DFT results

At the DFT (PBE) level, ordered Sn$_{0.2}$Si$_{0.8}$C (I-4m2) ((100) biaxial strain, ε = +0.75%) shows a mean atomic volume of 11.7 Å³ per atom.